First-principles data

LuY2La3Sb3As3 [Cm, no. 8] by DFT-r2SCAN -> average nearest-neighbor distance at the 6-coordinate As site 3.026 angstrom
ZrHfCa2As4 [P2/m, no. 10] by DFT-r2SCAN -> average nearest-neighbor distance at the 6-coordinate As site 2.845 angstrom
Na2AsInTe4 [P2/m, no. 10] by DFT-r2SCAN -> average nearest-neighbor distance at the 6-coordinate As site 2.933 angstrom
Ge2BiAsSe5 [Cm, no. 8] by DFT-PBEsol -> average nearest-neighbor distance at the 6-coordinate As site 2.762 angstrom
YNa2AsO4 [P2/m, no. 10] by DFT-r2SCAN -> average nearest-neighbor distance at the 6-coordinate As site 2.225 angstrom
NaAsTi2O6 [C2/m, no. 12] by DFT-HSE06 -> average nearest-neighbor distance at the 6-coordinate As site 2.117 angstrom
BiAsTe2S [P2/m] by r2SCAN+D3(BJ) -> average nearest-neighbor distance at the 6-coordinate As site 2.861 angstrom
LaBa2AsO6 [C2/m, no. 12] by DFT-r2SCAN -> average nearest-neighbor distance at the 6-coordinate As site 1.856 angstrom
AlAsO4 [P2/c, no. 13] by DFT-r2SCAN -> average nearest-neighbor distance at the 6-coordinate As site 1.838 angstrom
AsSb3Se3Te3 [Pm, no. 6] by r2SCAN+rVV10 -> average nearest-neighbor distance at the 6-coordinate As site 2.904 angstrom